At the r²SCAN level, MoCrSi4 (C2/m) shows a ρλ product along the least favorable axis of 83.4 ×10⁻¹⁶ Ω m².

According to r²SCAN, K2CuP2O7 (Pnma) has an electron effective mass m_e* along the b direction of 4.7 m0.